the study of doping limits (r2SCAN+rVV10, against HSE06's band edges) gives Tl$_{2}$InGaTe$_{4}$ in I$\bar{4}$2m a p-type Fermi-level pinning energy above the valence-band maximum of -0.47 eV and an n-type doping limit below the conduction band minimum of -0.18 eV.